First-principles data

LaAuS2 (Pnnm) was studied in HSE06 hybrid DFT, where its calculated smallest direct gap equals 2.479 eV.